## Sn3S2Te (space group Immm)
HSE06 results
remark: doubtful: it includes the strain energy of another functional's geometry
E_f: -0.26 eV/atom